Computed values

* MoGeO4 (space group Cmmm), (010) surface, 10.1 Å film: r2SCAN (remark: not the ground state) magnetic moment 0.27 Bohr magnetons per atom
* tetragonal Fe2CoNi (space group P4/mmm): PBE magnetic moment 1.98 Bohr magnetons per atom
* monoclinic CoCu4 (space group C2/m): PBEsol magnetic moment 0.28 Bohr magnetons per atom
* L10 NiPt (space group P4/mmm), (110) surface plane, 9.5-Å-thick slab: LDA magnetic moment 0.38 Bohr magnetons per atom
* orthorhombic KRb3NiHgO4 (space group Amm2): HSE06 magnetic moment 0.20 Bohr magnetons per atom
* MnAlGe, (100) film, about 10 Å thick, with Fe for the outermost Mn: PBE+rVV10L magnetic moment 0.69 Bohr magnetons per atom
* hexagonal gadolinia, (0001) surface plane, 5.8-Å-thick slab: PBE magnetic moment 2.80 Bohr magnetons per atom
* CrFe2Al (space group Fm-3m), (110) surface, 4.0 Å film: PBEsol (remark: doubtful) magnetic moment 0.49 Bohr magnetons per atom
* Ca3MnO4 (space group C2/m), (010) surface, 8.3 Å film: PBE+U magnetic moment 0.62 Bohr magnetons per atom
* tetragonal Ba4Ru2TaNbO12 (space group I4/mmm): r2SCAN magnetic moment 0.12 Bohr magnetons per atom
* trigonal Ba2MnCoO6 (space group P-3m1): PBEsol magnetic moment 0.20 Bohr magnetons per atom
* cubic cobalt (space group Fm-3m), (311) surface plane, 13.8-Å-thick slab: RPBE magnetic moment 1.72 Bohr magnetons per atom